First-principles data

In6GaAlN8 (space group Pm), neutral indium monovacancy (site 4 of 6), 32-site supercell | DD-r²SCANH | calculated widest gap near the Fermi level 1.300 eV | calculated gap between filled and empty levels 1.300 eV | net spin moment of the cell 3 μB | largest spin moment on one atom 0.738 μB